transition-state theory on r2SCAN+rVV10 (no better than guessing on published processes) predicts that the initial uptake of (2,4-dimethylpentadienyl)(ethylcyclopentadienyl)ruthenium with no inhibitor on clean (110) surface of tungsten in comparison with amorphous SiO₂ bearing 4.1 OH per square nanometer (gas-phase precursor at a pressure of 10 Pa) (remark: this method missed its lab check on sticking probabilities; first steps on ideal surfaces, not a film's selectivity; one patch of a glass that a learned potential made; the slab has a lower form; this approach missed its lab check on selectivity; uptake on SiO2 is rough; uptake on W(110) may be too high) has a log10 of the uptake rate on W(110) over that on SiO2 (250 °C) of 7.1 and a log10 of the uptake rate on W(110) over that on SiO2 (350 °C) of 5.8.